Simulation summary

- Cd5SSe3Te (space group R3m), (11-20) surface, 8.6 Å film: HSE06 computed min. direct gap 2.164 eV
- KLiS (space group No. 129), (100) slab, slab thickness = 8.5 Å: HISS computed min. direct gap 3.654 eV
- Ga3AlSeTe5 (space group No. 8): HSE06 computed min. direct gap 1.329 eV
- RbKCdO2 (space group I4mm), (110) surface, 5.6 Å film: r2SCAN computed min. direct gap 2.158 eV
- YNbN2O (space group No. 26): HISS computed min. direct gap 3.899 eV
- Al2BiSbO8 (space group No. 65): r2SCAN+rVV10 computed min. direct gap 0.980 eV
- Pb3Sn2Se2Te3 (space group R3m), (11-20) surface, 8.8 Å film: PBEsol computed min. direct gap 0.691 eV
- Li2O (space group No. 225), (110) slab, slab thickness = 4.9 Å: PBEsol computed min. direct gap 3.251 eV
- Cd3HgS2Se2 (space group No. 160), (11-20) slab, slab thickness = 10.5 Å: HSE06 computed min. direct gap 1.917 eV
- tetragonal SrWO4: HSE06 computed min. direct gap 6.175 eV
- Cd4HgSe5 (space group R3m), (11-20) surface, 4.3 Å film: MGGAC computed min. direct gap 2.512 eV
- K2TlPO4 (space group Imm2), (100) surface, 5.7 Å film: r2SCAN+D4 computed min. direct gap 3.284 eV
- Cu2SnS2Se (space group No. 36), (110) slab, slab thickness = 11.6 Å: N12-SX computed min. direct gap 0.641 eV
- Y2Sc3GaN6 (space group C2/m), (100) surface, 20.6 Å film: r2SCAN computed min. direct gap 0.731 eV
- InAlTe3 (space group No. 9), (010) slab, slab thickness = 6.4 Å: TASK computed min. direct gap 1.816 eV
- BeCdSe2 (space group No. 26): HSE12s computed min. direct gap 2.582 eV
- AuBiTe (space group P213), (001) surface, 6.9 Å film: HSE12s computed min. direct gap 0.834 eV
- In4GaP4Sb (space group No. 44), (100) slab, slab thickness = 4.2 Å: HSE06 computed min. direct gap 1.167 eV
- LaHBr2 (space group No. 194), isolated sheet, 2-layer stack: HSE06+D3 computed min. direct gap 5.157 eV
- Ga3PAs2, slab model of the (010) surface, thickness ≈ 10 Å, indexed as {10-10} in the underlying hexagonal cell, Sb substituted for the outermost As: HSE06 computed min. direct gap 0.938 eV
- Fr2PtI6, slab model of the (111) surface, ~13 Å thick, indexed on the ordered crystal's axes: HSE12 computed min. direct gap 1.855 eV
- Cd3ZnS3Te (space group No. 160), (11-20) slab, slab thickness = 12.4 Å: TASK computed min. direct gap 2.526 eV
- β-TeI, isolated sheet, 2-layer stack: revTPSS computed min. direct gap 1.052 eV [measured: bulk TeI (α, P-1): band gap 1.3 eV (single crystal, electrical conductivity vs temperature)]
- SrBeSbH (space group No. 156): HISS+SOC computed min. direct gap 2.819 eV